First-principles data

Calculations on Cd6S2Se3Te (No. 6) ([001] axis strained uniaxially by -1.6%) with DFT-r2SCAN yield a longest Te–X distance (X = first-shell neighbor) of 2.792 Å and a mean strain normal to the load axis of 0.503 %.